Computed values

## Lu2SbTe [R-3m], spin-orbit: if heavy
the Boltzmann equation for a metal (r2SCAN, scaled by Ziman's formula, with PBEsol's spin-orbit correction) results
phonon-limited resistivity at 77 K by Ziman's formula in r2SCAN, with any correction for spin-orbit coupling: 4.44 μΩ cm

## NbSiTe [P4/nmm], spin-orbit: if heavy
the Boltzmann equation for a metal (r2SCAN, scaled by Ziman's formula, with PBEsol's spin-orbit correction) results
phonon-limited resistivity at 77 K by Ziman's formula in r2SCAN, with any correction for spin-orbit coupling: 4.13 μΩ cm